{"formula": "Zr₂Zn₂Al₃In", "sg": "Fmmm", "xc": "DFT (LDA)", "remark": "doubtful: it includes the strain energy of another functional's geometry", "energy of mixing from ZrZnAl2 and ZrZnIn2 in the P4/mmm structure [meV/atom]": 19.19}
{"formula": "ZrZnAlIn", "sg": "Pmmm", "xc": "r²SCAN+SOC", "remark": "doubtful: it includes the strain energy of another functional's geometry", "energy of mixing from ZrZnAl2 and ZrZnIn2 in the P4/mmm structure [meV/atom]": 25.93}